First-principles data

According to HSE06+SOC, electrons in the conduction band of cubic yttrium oxyfluoride (space group No. 216) has a thermopower S with 1e+18 carriers/cm³ at 600 K of -769 μV/K, a thermopower S with 1e+19 carriers/cm³ at 600 K of -571 μV/K, a thermopower S with 1e+20 carriers/cm³ at 600 K of -374 μV/K and a thermopower S with 1e+21 carriers/cm³ at 600 K of -188 μV/K.